DFT-PBEsol predicts that rhombohedral GaBAs2 (space group R3m) (remark: doubtful: the gap is so narrow that the bands may be inverted) has a harmonic mean of the directional hole effective masses of 0.150 mₑ.

DFT (LDA) predicts that trigonal ordered In0.5Al0.5P (space group P3m1) (keeping the GaAlP2 lattice) has a harmonic mean of the directional hole effective masses of 0.351 mₑ.

DFT-PBE predicts that zinc-blende cadmium telluride (space group F-43m) (uniaxial strain ε = -2% along [111]) has a harmonic mean of the directional hole effective masses of 0.167 mₑ. Measurements on unstrained CdTe (zincblende, F-43m) find a hole mass of 0.66 m_e.

DFT-PBEsol predicts that CaSiF6 (space group Fm-3m) (remark: doubtful) has a harmonic mean of the directional hole effective masses of 4.688 mₑ.

DFT-PBE gives hexagonal Li3As (lithium arsenide) (space group P6_3/mmc) (keeping the Li3P lattice) a harmonic mean of the directional hole effective masses of 0.529 mₑ.

DFT-r2SCAN predicts that cubic InB3N4 (space group P-43m) (+1.5% equibiaxial strain in (001), other strain components zero) has a harmonic mean of the directional hole effective masses of 0.871 mₑ, an energy relative to the unstrained structure of 6.690 meV/atom and a half-trace of the in-plane stress tensor (compression negative) of 9.191 GPa.

PW91 gives InAlN2 (space group R-3m) (remark: doubtful) a harmonic mean of the directional hole effective masses of 0.708 mₑ.

mBJ+SOC gives tetragonal ordered Ge0.5Si0.5C (space group P-4m2) (uniaxial strain ε = +0.5% along [001]) a harmonic mean of the directional hole effective masses of 0.441 mₑ.

AM05 gives HfSnS4 (space group I-4) a harmonic mean of the directional hole effective masses of 1.156 mₑ.

DFT-PBEsol predicts that cubic ScCl3 (scandium chloride) (space group Pm-3m) (remark: doubtful) has a harmonic mean of the directional hole effective masses of 1.607 mₑ.

LDA (VWN) predicts that 2H-SnS2 (space group P-3m1) (+1% biaxial strain in the (0001) plane) has a harmonic mean of the directional hole effective masses of 0.396 mₑ.

DFT-PBE gives tetragonal YBi2O4F (space group P4/mmm) (remark: doubtful) a harmonic mean of the directional hole effective masses of 1.054 mₑ.